Simulation summary

Crystal & Symmetry & Theory & Bulk modulus [GPa] \\
\hline
monoclinic V-Co-Pd compound VCo₃Pd₂ & C2/m & PET-OMat-S (machine-learned potential) & 174 \\